First-principles data

HfSSe [P3m1], sheet, 3 layers
functional: PBE+D3(BJ)
E_vac − E_CBM: 5.07 eV

Sn₂S₃Se [Pm, #6], atomically thin sheet, 2L
functional: HSE06
E_vac − E_CBM: 5.26 eV

Ga₆P₅As(100) surface [C2, #5], 17.6 Å thick layer
functional: PBEsol
remark: doubtful: it includes the strain energy of another functional's geometry
E_surf: 0.86 J m⁻²

PbSnO2 [P4mm], sheet, 1 layer
functional: LDA
remark: doubtful
E_vac − E_CBM: 3.06 eV

TaNbN2 [P-6m2], neutral Ta-on-Nb antisite, 36-atom cell, from the pure elements
functional: PBEsol
energy of formation: 0.17 eV

PAsO₄ [Pnma, #62]
functional: rev-vdW-DF2
orientationally averaged effective hole mass (harmonic average): 4.143 m_e

corundum-type Ga₂O₃
functional: PBEsol
E_f: -1.93 eV atom⁻¹
lab value: Ga2O3 (C2/m): formation enthalpy = -1083.5 kJ/mol (298 K)

thortveitite-type Cd₂As₂O₇(110) surface, 16.4 Å thick layer
functional: LDA
E_vac − E_CBM: 5.83 eV

Li2AgSn [F-43m], Pd substituting for Ag, 1 in 8
functional: PW91
remark: doubtful: it includes the strain energy of another functional's geometry
substitutional energy: -0.77 eV

In₃Ga₃TeSe₅ [Pm, #6]
functional: PBE
density of states N(E) averaged over approximately EF ± 0.4 eV: 0.395 states/eV per atom

Ga₂SeS(100) surface [Pmn2₁, #31], 3.7 Å thick layer
functional: PBEsol
E_vac − E_VBM: 5.79 eV

InGaTe5 [I-4], (100) surface, 4.0 Å film
functional: PBEsol
remark: doubtful: the gap is so narrow that the bands may be crossed or inverted
computed E_gap: 0.05 eV